Calculated properties

Crystal & Space group & Theory & Formation energy from the elements [eV/atom] \\
\hline
Ta2WB2C2 & P63/mmc & r²SCAN & -0.25 \\
K$_{12}$PbTi$_{11}$S$_{30}$ & No. 1 & r2SCANh & -1.50 \\
monoclinic calcium gallate & - & r²SCAN & -2.46 \\
pyrite-type zinc disulfide & - & HSE06 & -0.49 \\
Li$_4$TaN$_3$ & No. 73 & r²SCAN & -1.05 \\
SrPd & No. 63 & r²SCAN & -0.61 \\
TaCoNi$_2$ & No. 38 & r²SCAN & -0.26 \\
Zn5Sb4O15 & P3c1 & r²SCAN & -1.56 \\
Lu$_4$Ta$_{12}$O$_{35}$S & No. 1 & r2SCANh & -3.22 \\
NaMgP & P4/nmm & r²SCAN & -0.77 \\
Lu$_5$Ag$_2$Sb & No. 140 & r2SCAN+rVV10 & -0.46 \\
Al$_3$VO$_6$ & No. 3 & r²SCAN & -3.10 \\
Mg$_5$Sc$_{10}$Zr$_2$Te$_{21}$Se$_3$ & No. 156 & r2SCAN+rVV10 & -1.32 \\
KLuO$_2$ & No. 166 & r²SCAN & -3.02 \\
AgVMoO₅(TeO₃) & P2₁/c & r²SCAN & -1.69 \\
TlScS$_2$ & No. 166 & r2SCAN+rVV10 & -1.60 \\